WC run on GaAgKCsF₆ (space group F4̄3m) (remark: doubtful: the cell and its end members may not have kept one structure) finished: mixing enthalpy with respect to Fm3̄m Cs₂AgGaF₆ and Fm3̄m K₂AgGaF₆ = 3.783 meV/atom